First-principles data

When orthorhombic CaNiIr (Imma) is calculated with r2SCAN, the saturation magnetisation μ_0M_s is 0.051 T and the spin polarization at the Fermi level is 7 %.
We ran HSE06 on trigonal K3NiOs2O9 (P-3m1) and found that its theoretical energy gap is 0.00 eV.
We ran r²SCAN+rVV10 on orthorhombic BiInSn2Te5 (Cmc2_1) and found that its c-axis electron effective mass is 0.16 m_0, its electron effective mass along a is 0.44 m_0 and its effective electron mass in the b direction is 7.1 m_0.
When orthorhombic Cu2P3O9 (Cmcm) is calculated with r2SCAN, the P–O nearest-neighbor distance is 1.49 Å and the Cu–O nearest-neighbor distance is 1.99 Å.
When hexagonal Zr6RhSb2 (P-62m) is calculated with r2SCAN, the ρλ product along the least favorable axis is 41.3 ×10⁻¹⁶ Ω m².
We ran r²SCAN+U+rVV10 on monoclinic Rb2AgVBr6 (C2/m) and found that its electron effective mass is 7.80 m_0.
We ran r2SCAN on tetragonal VPdAu6 (P4/mmm) and found that its Bader partial charge averaged over V sites is 1.26 e, its Bader partial charge averaged over Pd sites is 0.04 e and its Bader partial charge averaged over Au sites is -0.22 e.
We ran r²SCAN+rVV10 on TlSe-type TlInS2 (I4/mcm) and found that its incompressibility is 35 GPa.
When monoclinic Sc2Zr4Ga3C3 (C2/c) is calculated with r2SCAN, the Bader partial charge averaged over Sc sites is 1.63 e, the Bader partial charge averaged over Zr sites is 1.65 e, the Bader partial charge averaged over Ga sites is -1.10 e and the Bader partial charge averaged over C sites is -2.19 e.
We ran r²SCAN+U+rVV10 on monoclinic CdMn2SnCl8 (P2/m) and found that its electron effective mass along a is 1.2 m_0, its effective electron mass in the b direction is 1.7 m_0 and its c-axis electron effective mass is 21 m_0.
When trigonal CaRhTeO6 (P-31c) is calculated with r2SCAN, the conduction-band effective mass parallel to the ab plane is 5.1 m_0 and the c-axis electron effective mass is 6.9 m_0.
We ran r²SCAN+rVV10 on tetragonal KPbLaCl6 (P4_2nm) and found that its theoretical Eg (direct) is 4.55 eV and its theoretical Eg^SOC is 3.94 eV.